Calculated properties

According to PET-OMAD-S+D3(BJ) (machine-learned potential), orthorhombic In2AlAsSb2 (Imm2, no. 44) (under biaxial strain of +3.6% in the (100) plane) has a volume per atom of 30.5 Å³/atom.